gaseous PdCl2(tmeda), name: dichloro(tetramethylethylenediamine)palladium; ωB97M-V//ωB97X-D3(BJ); cation relaxation energy (E_relaxed − E_neutral geometry) -0.34 eV; energy of the optimised anion relative to the vertically formed anion -0.94 eV
zinc-blende GeSi (space group F-43m), defect pair of B at the Ge position and a Ge vacancy, ordered alloy, total magnetic moment 0 μB for q = -1 and 1 μB for q = -2, metastable configuration for q = -1; HISS (remark: the same atoms are lower as another defect; the spin is unsure; the pair isn't bound at some charges); mass-weighted structural difference ΔQ = (Σ m_i ΔR_i²)^½ between charge states -1 and -2 1.79 amu^½ Å; ΔR_max between charge states -1 and -2 0.28 angstrom
Ge(111), with one H on each top Ge atom, etch step (*Ge)Ge(OH)3 + HCl(g) → *GeH + GeCl(OH)3(g) (HCl breaking the last Ge-Ge back bond), 1.25 nm² cell; r2SCAN+rVV10; difference in outward supercell dipole between the transition state and the starting surface (TS minus surface) -0.33 e Å; Hirshfeld charge on the reacting Cl atom at the transition state -0.23 e; Hirshfeld charge on the reacting H atom at the transition state -0.02 e; Δμ per cell along the outward normal (final minus initial surface, any gaseous product removed) 0.08 e Å
ZnTe (space group F-43m), Ga on Zn's site, charge +1, no free-carrier scattering, 1e20 defects/cm³; r2SCAN + T-matrix and Boltzmann transport (remark: this method missed its lab check on dopants that give free carriers; the defect's scattering is probably a little low); phonon thermal conductivity degradation (T = 300 K) 5.3 %; increase in inverse thermal conductivity at room temperature 3.1 m K/kW
TaC (space group Fm-3m), dissolved Mg, rich limits set by the pure elements or spontaneous vacancies, ignoring other compounds; PBEsol on r2SCAN geometries (remark: not checked against measurements); activation energy for interstitial diffusion at equilibrium under Ta-rich conditions, referenced to the most stable site 10.98 eV; activation energy for interstitial diffusion at equilibrium under C-rich conditions, referenced to the most stable site 11.40 eV
gaseous VH(OEt)3, name: triethoxohydridovanadium; ωB97X-D3(BJ); centre-to-ligand V–H distance 1.627 angstrom; distance from the V centre to the nearest ligand O atom 1.748 angstrom; maximum centre-to-ligand V–O distance 1.777 angstrom; smallest H–V–O bond angle 100 °; ∠(H–V–O)_max 105 °; narrowest O–V–O angle 110 °
water attack on the SiN_x model cluster Si(NH₂)₃-NH₂ in the aqueous phase with rupture of the Si–N bond, 1 extra explicit H2O, pure water, associative mechanism; ωB97M-V/SMD//B3LYP-D4 (remark: this method missed its lab check); electronic energy of the reactant complex relative to the isolated reactants -33.6 kJ mol⁻¹; electronic energy of the first transition state (Si–O bond formation with 2 hydrogen transfers) with respect to the isolated reactants 44.3 kJ mol⁻¹; electronic energy change on forming the intermediate adduct from the isolated reactants -57.7 kJ mol⁻¹; electronic energy of the second transition state (Si–N bond breaking) with respect to the isolated reactants -44.2 kJ mol⁻¹; electronic energy of the product complex relative to the isolated reactants -79.5 kJ mol⁻¹
gaseous Gd(C11H21Si2)3 (C11H21Si2 has SMILES C[Si](C)(C)c1cc[c-]([Si](C)(C)C)c1), from the crystal with space group P21/c, 4 formula units per primitive cell, hypothetical packing copied from the Y analogue; rev-vdW-DF2; μ 0.04 D; d_avg(Gd–C) 2.728 angstrom
Sn-substituted perovskite BaZrO₃ (4 Sn on Zr sites per 8 formula units), one stress-free SQS supercell, P42/mmc symmetry, a_pc ≤ b_pc ≤ c_pc; r2SCAN+rVV10 (remark: this method missed its lab check); a-axis soft-mode frequency 125 cm^-1; frequency of the b-polarised soft phonon 125 cm^-1; soft-mode wavenumber along c 124 cm^-1; soft-mode fraction of the ionic dielectric constant along a 0.38; soft-mode dielectric strength normalised to the sum over all polar phonons (E ∥ b) 0.38; soft-mode fraction of the ionic dielectric constant along c 0.25
reaction in which the F⁻ anion splits the Si–O bond of SiF₃–OGa(OH)₂(H₂O) (a cluster model of gallium silicate) in water, 1 M etchant, 3 more waters treated explicitly, associative channel; ωB97M-V/C-PCM//B3LYP-D4 (remark: this method missed its lab check; the change with temperature is unreliable; the metal has fewer neighbors than in many solids, so may react far more easily than its film; the metal may hold too few waters; forms with a further bridge, which can be much lower, were left out); log10 k (Eyring, per bond, k in s⁻¹, 80 °C, 1 M etchant) 7.5
adsorbate-free Ir (111) facet, O atom (bonded to H and C, and to Ir of the surface) of intact adsorbed tBuOH, surface coverage 0.98 nm⁻²; PBEsol ΔSCF on r2SCAN+rVV10 geometries (remark: its lab check passed, but had no case like this); O 1s core-level binding energy relative to E_F (calibrated against one experimental peak) 532.41 eV
OH adlayer on the Al/Cu-terminated (001) surface of η2-CuAl (axis setting b < c < a), slab area 1.23 × 10⁻¹⁴ cm² per cell; rev-vdW-DF2; work function at an adsorbate density of 0.8 nm⁻² 3.94 eV; average net Bader charge on each adsorbate at 0.8 nm^-2 -0.93 e